r2SCAN meta-GGA gives CdY₂O₄ (Fd3̄m) a total magnetic moment per atom of 0.00 μB/atom.
r2SCAN+rVV10 gives NaZrO₅As (C2/c) a total magnetic moment per atom of 0.00 μB/atom.